Simulation summary

PBE+D3 predicts that Bi₄O₃Te₃ (C2, no. 5) has a density of states within about 0.2 eV of the Fermi level of 0.057 states/eV per atom.

LDA predicts that nickel trialuminide (NiAl₃) (R3̄m, no. 166) (-1.5% (0001) biaxial strain) has a density of states within about 0.2 eV of the Fermi level of 0.295 states/eV per atom, a mean Fermi velocity of 7.546 10⁵ m/s and a mean in-plane stress, positive in tension of -2.924 GPa.

LDA (VWN) predicts that a 2D sheet of CoBi₂Te₄ has a density of states within about 0.2 eV of the Fermi level of 0.501 states/eV per atom, a spin polarisation near the Fermi level of 43.76 % and a largest spin moment on one atom of 0.720 μB.

rev-vdW-DF2 predicts that GaAlNAs (P3m1) has a density of states within about 0.2 eV of the Fermi level of 0.151 states/eV per atom and a mean Fermi velocity of 3.913 10⁵ m/s.

PBE predicts that Fe₂GeO (Cmmm, no. 65) has a density of states within about 0.2 eV of the Fermi level of 0.692 states/eV per atom, a mean Fermi velocity of 2.730 10⁵ m/s, a spin polarisation near the Fermi level of -37.02 % and a largest spin moment on one atom of 2.452 μB.

PBE predicts that Sr₂HfRuO₆ (I4/m, no. 87) (-2% (100) biaxial strain) has a density of states within about 0.2 eV of the Fermi level of 0.272 states/eV per atom, a spin polarisation near the Fermi level of -97.45 %, a largest spin moment on one atom of 1.396 μB, an energy relative to the unstrained cell of 10.98 meV/atom and a mean in-plane stress, positive in tension of -6.720 GPa.

PBE predicts that YFe2CoH6 (Amm2) (on the lattice of YV2CoH6) has a density of states within about 0.2 eV of the Fermi level of 0.553 states/eV per atom, a spin polarisation near the Fermi level of -44.70 % and a largest spin moment on one atom of 2.645 μB.

PBEsol predicts that ordered NiGe₀.₅Si₀.₅ (Pmc2₁, no. 26) (+1.2% (001) biaxial strain) has a density of states within about 0.2 eV of the Fermi level of 0.293 states/eV per atom and a mean in-plane stress, positive in tension of 3.005 GPa.

PBE gives ordered Sn₀.₂₅Si₀.₇₅ (C2, no. 5) (with the lattice vectors of GeSi₃) a density of states within about 0.2 eV of the Fermi level of 0.209 states/eV per atom.

r²SCAN predicts that a 2D sheet of ordered TiS₀.₅Se₁.₅ (uniaxial strain of +0.75% in the sheet plane, transverse to the shortest primitive vector) (remark: doubtful) has a density of states within about 0.2 eV of the Fermi level of 0.189 states/eV per atom.

PBEsol predicts that ZrNbN₂ (P4/mmm, no. 123) has a density of states within about 0.2 eV of the Fermi level of 0.442 states/eV per atom.

PBEsol gives Mg2AuCd (Fm-3m) a density of states within about 0.2 eV of the Fermi level of 0.282 states/eV per atom, a mean Fermi velocity of 12.85 10⁵ m/s, a shear modulus (Hill average) of 24.37 GPa, a Young's modulus (Hill average) of 65.75 GPa, an elastic constant C11 of 81.91 GPa and an elastic constant C12 of 67.93 GPa.